Calculated properties

ScMg2Ag8 (#12) was studied in r2SCAN, where its atomic volume equals 17.7 Å³ per atom. Within r2SCAN+U, MgCo4O8 (C2) is found to have an energy above the convex hull of 94 meV/atom and a density of 5.00 g/cm3. Within r2SCAN+rVV10, ordered GeSe0.25S0.75 (#6) is found to have an electric field gradient Vzz at Se of -4.10 ×10²¹ V/m² and a quadrupole asymmetry parameter for selenium of 0.10. Within r2SCAN+U, NaSr2CeF8 (#119) is found to have a nearest-neighbour bond length d(Ce–F) of 2.41 Å, a nearest-neighbour bond length d(Sr–F) of 2.49 Å and a nearest-neighbour bond length d(Na–F) of 2.50 Å.